DFT results

1. clean W(110), HfCl4 adsorbed on a full inhibitor layer of ethanethiol (bound by EtSH → C2H5S* + ½ H2; 6.1 per nm²), slab cell with a surface area of 1.48 nm²: r2SCAN+rVV10 (remark: not checked against measurements) non-dissociative adsorption energy (negative if bound) -0.30 eV
2. amorphous SiO2 with 4.1 OH/nm², MoO2Cl2 adsorbed on a full inhibitor layer of trimethoxy(propyl)silane (bound by Si(nPr)(OMe)3 + H* → SiC5H13O2* + CH4O; 2.8 per nm²), slab cell with a surface area of 1.45 nm²: rev-vdW-DF2//r2SCAN+rVV10 (remark: not checked against measurements; one patch of a glass that a learned potential made; the slab has a lower form) non-dissociative adsorption energy (negative if bound) -0.34 eV
3. clean Ru(0001), isopropanol adsorbed, slab cell with a surface area of 1.01 nm²: r2SCAN+rVV10 non-dissociative adsorption energy (negative if bound) -1.09 eV
4. bare TiN(100), W(CO)6 adsorbed, 1.16 nm² cell: RPBE//r2SCAN+rVV10 (remark: not checked against measurements) non-dissociative adsorption energy (negative if bound) 0.78 eV
5. NH2/NH-terminated amorphous Si3N4 (4.3 NH2/nm², 4.3 NH/nm²), trichloro(cyclopentadienyl)hafnium adsorbed on a full inhibitor layer of acetic acid (bound by AcOH + NH2* → C2H3O2* + NH3; 4.3 per nm²), slab cell with a surface area of 1.16 nm²: r2SCAN+rVV10 (remark: not checked against measurements; one patch of a glass that a learned potential made; the slab has a lower form) non-dissociative adsorption energy (negative if bound) -1.01 eV